DFT results

Crystal & Functional & Remark & Result \\
\hline
Pnma BiCuS₂ (100) with an I-42d ZnSnSb₂ (110) overlayer & r2SCAN+rVV10 & - & work of separation 0.67 J/m²; shortest distance across 2.29 Å; interface dipole 0.70 eV \\
Ni (001) deposited on caesium chloride-structured RuSi (110) & r2SCAN+rVV10 & this method failed its lab check & work of separation 4.46 J/m²; work of adhesion (at most twice the metal's surface energy) 4.46 J/m²; contact angle 58 degrees \\
C2/m Al₂O₃ (100) with a P6/mmm BaAg₅ (10-10) overlayer & r2SCAN+rVV10 & this method failed a lab check: work of separation & work of separation 0.81 J/m² \\
Li (110) deposited on X1 oxyorthosilicate-structured La₂SiO₅ (−101) & r2SCAN+rVV10 & this method failed its lab check & work of separation 0.88 J/m²; work of adhesion (at most twice the metal's surface energy) 0.88 J/m²; contact angle 53 degrees \\
Cmcm ZrGe2(010) on I41/amd TiO2(112) & r2SCAN+rVV10 & this method failed a lab check: work of separation & work of separation 1.93 J/m² \\
Pm-3m PaIr₃ (100) with an I4₁/amd Mo₂N (001) overlayer & r2SCAN+rVV10 & - & work of separation 4.76 J/m²; shortest distance across 2.32 Å; contact potential -1.33 eV \\
F-43m InSb (110) with an I4/mmm La₂BiO₂ (103) overlayer & r2SCAN+rVV10 & this method failed a lab check: work of separation & work of separation 0.56 J/m² \\
Pnma NiSi (001) with a P2₁3 PtAl (100) overlayer & r2SCAN+rVV10 & - & work of separation 2.71 J/m²; shortest distance across 2.33 Å; contact potential -0.07 eV \\
Cmcm InBr (010) with a F-43m GaN (100) overlayer & r2SCAN+rVV10 & - & work of separation 2.32 J/m²; shortest distance across 2.19 Å; interface dipole -0.14 eV \\
Sb (0001) deposited on TaN (10−10) (tungsten carbide type) & r2SCAN+rVV10 & - & work of separation 0.46 J/m²; work of adhesion (at most twice the metal's surface energy) 0.46 J/m²; contact angle 59 degrees; spacing 2.92 Å \\
Ag (001) deposited on rutile-structured SnO₂ (100) & r2SCAN+rVV10 & this method failed a lab check: a work of adhesion's change between two substrates & work of separation 0.99 J/m²; work of adhesion (at most twice the metal's surface energy) 0.99 J/m²; contact angle 104 degrees \\
C2/c CaGa₄O₇ (100) with a C2/m Ga₂O₃ (100) overlayer & r2SCAN+rVV10 & - & work of separation 1.42 J/m²; shortest distance across 1.92 Å; interface dipole -0.85 eV \\
Pnma Sb₂S₃ (100) with a R-3m Ba₃V₂O₈ (01-12) overlayer & r2SCAN+rVV10 & - & work of separation 0.43 J/m²; shortest distance across 2.25 Å; interface dipole -1.23 eV \\
Fdd2 Sr₃P₄ (110) with a Fm-3m HfC (100) overlayer & r2SCAN+rVV10 & this method failed a lab check: work of separation & work of separation 1.00 J/m² \\
Cmce LaOS (110) with a C2/c LuNbO₄ (110) overlayer & r2SCAN+rVV10 & - & work of separation 1.42 J/m²; shortest distance across 2.21 Å; interface dipole 0.27 eV \\
I-42d CuBS₂ (101) with an I-43d Bi₄Si₃O₁₂ (110) overlayer & r2SCAN+rVV10 & - & work of separation 0.87 J/m²; shortest distance across 1.37 Å; interface dipole -0.80 eV \\